Computed values

| Compound | Symmetry | Case | Functional | Remark | Result |
|---|---|---|---|---|---|
| (EtCp)Ir(CHD)/H$_2$ thermal ALD process for Ir on Ir(211) | - | doses: 10 Pa for 2 s then 100 Pa for 10 s, with 5 s purges, chd: 1,3-cyclohexadiene | a mean-field microkinetic model on optB88-vdW//rev-vdW-DF2 (worse than guessing on published processes) | this model missed its lab check; every site acts as a step edge in the model; the precursor already loosens a ligand as it lands; the model has no sink for the precursor's carbon, so any that stays limits growth; self-limited growth, with solid C favoured; growth that counts as self-limited may still rise with the dose | net Ir GPC at 400 °C 15 atoms/nm² |
| Ta$_2$AlC | P6$_3$/mmc | silicon diffusion by exchange with a vacancy, on Al's site, paired with a vacancy of Al | optB86b-vdW on r2SCAN geometries | not checked against measurements; activation energies built on it missed their lab check | E$_m$ in the (001) plane 0.70 eV; energy of the highest solute–vacancy exchange transition state above the lowest-energy solute–vacancy pair 0.50 eV |
| amorphous In-Ga-Zn oxide (In:Ga:Zn = 3:1:2) | - | O atom (bonded to 3 In and 1 Zn; 3.63 Å from the defect) at interstitial H (charge +1; as a hydroxyl; nearest metals Zn at 2.5 Å, In at 2.5 Å, In at 2.8 Å, In at 2.9 Å and Ga at 2.9 Å) | LAK on r2SCAN geometries | such values missed their lab check; a learned potential made the glass | ¹⁷O NMR quadrupolar coupling parameter C_Q -1.45 MHz |
| hydrogen-passivated Si(100)-2×1 surface with one hydrogen atom on each dimer atom | - | etch step Br2(g) → Br (on a further Si) + Br (on a further Si), with the surface's Si-Si parted, and Si-H formed (the first reaction of Br2 near the Si-Si back bond of (*Si)SiBr3; once the site has reacted with 2 HBr), 1.18 nm² cell | RPBE//r2SCAN+rVV10 | not checked against measurements | pre-reaction adsorption energy (negative = favorable) 0.14 eV; energy of the product state with respect to the non-interacting reactants 0.38 eV |
| IrO$_2$ | P4$_2$/mnm | nitrogen hopping between interstitial positions, at rest N takes a site of O and pushes that atom out | PBEsol + harmonic transition-state theory on rescaled r2SCAN geometries and vibrations | not checked against measurements; most of the impurity would be trapped at vacancies, so a measured diffusivity would be lower | log10 of the diffusion coefficient in m²/s at 100 °C -37.4; log10 of the diffusion coefficient in m²/s at 400 °C -23.4; log10 of the diffusion coefficient in m²/s at 800 °C -16.8; diffusion E$_a$ (local Arrhenius slope, 400 °C) 2.34 eV; log₁₀[D₀/(m² s⁻¹)] at 400 °C -5.9 |
| adsorbed HCO on Ru(0001) bearing 1.3 preadsorbed 2,4-dimethylpentadienyl (dmpd) groups per nm² | - | 1.59 nm² cell, dmpd: 2,4-dimethylpentadienyl | rev-vdW-DF2 | this method missed its lab check on clean surfaces; an adsorbed state may be short-lived | reaction energy to form it from the gases CH$_4$, H$_2$O and H$_2$ 1.09 eV |
| β-phase Si$_3$N$_4$(0001) at coverages of 6.0 NH$_2$ nm⁻² and 6.0 NH nm⁻² | - | reaction N-H* + N-Si(NH2)3* → (N)2Si(NH2)2* + NH3 (condensation; following N-H* + SiCl4 → N-SiCl3* + HCl and then N-SiCl3* + NH3 → N-SiCl2(NH2)* + HCl and then N-SiCl2(NH2)* + NH3 → N-SiCl(NH2)2* + HCl and then N-SiCl(NH2)2* + NH3 → N-Si(NH2)3* + HCl; the grafted Si is bonded to one NH of the surface), 1.50 nm² cell | HSE06-D3(BJ)//r2SCAN+rVV10 with a ωB97M-V cluster correction | not checked against measurements; includes a rearrangement after desorption; the by-product is still bonded | energy required to desorb the gaseous product -1.22 eV |
| indium gallium oxide (amorphous, 1 In per 2 Ga) | - | O atom (neighbours Ga at 1.82 Å (which has 4 O), Ga at 1.85 Å (4 O), In at 2.16 Å (6 O); 3.89 Å from the defect) at an O vacancy (charge +2; the missing O was bonded to 1 In and 2 Ga; nearest metals Ga at 2.1 Å, Ga at 2.2 Å, In at 2.9 Å, In at 3.3 Å and Ga at 3.4 Å) | HSE06 ΔSCF on r2SCAN geometries | not checked against measurements; a learned potential made the glass; without the cell's charged background, about 0.2 eV higher per unit of positive charge | XPS chemical shift ΔE$_b$ of the O 1s level relative to its mean in the defect-free film 0.55 eV |
| the gas-phase reaction CH3CH2NCH2 → C2H4 + CH2NH | - | - | optB88-vdW//PBE0-D3(BJ) | not checked against measurements | ΔH$_{rxn}$ at 298 K 91.0 kJ mol⁻¹ |
| gaseous GaF3(OMe2) | - | name: (dimethyl ether)trifluorogallium | CCSD(T)//ωB97X-D3(BJ) | not checked against measurements | IE_v 12.51 eV; IP_ad (cation is a complex of weakly interacting fragments) 10.92 eV; adiabatic electron affinity EA_ad (anion fragments into a weakly bound complex) 0.72 eV; vertical detachment energy (VDE) of the anion as a loosely bound fragment complex 3.50 eV |
| diamond-cubic Ge | - | N$_{\mathrm{Ge}}$-Si$_{\mathrm{Ge}}$, at the measured lattice, charge 0, spin 1/2, about Cs symmetry, nucleus: Ge with 3 Ge at 2.44 to 2.45 Å, with the most spin | HSE06 | - | N↑ − N↓ in the atom's Voronoi cell 0.481 electrons; s-orbital spin population in the atom's PAW sphere 0.047 electrons; site-projected net spin of p character (PAW sphere) 0.223 electrons; N$_d$↑ − N$_d$↓ in the atom's PAW sphere -0.001 electrons |
| a-SiO$_2$ surface, F surface density 4.1 nm⁻² | - | ligand transfer F* + Al(C2H5)3 → C2H5* + AlF(C2H5)2, which hands C2H5 to a top Si atom (originally bonded to 3 O and 1 F), 1.45 nm² cell | HSE06-D3(BJ)//r2SCAN+rVV10 | r2SCAN+rVV10 missed its lab check on barriers; a higher saddle may lie on the way; a more strongly bound state lies off this path; one patch of a glass that a learned potential made; the surface is metastable, as it has a lower form | overall barrier including desorption (largest rise from any state to a later one) 0.96 eV |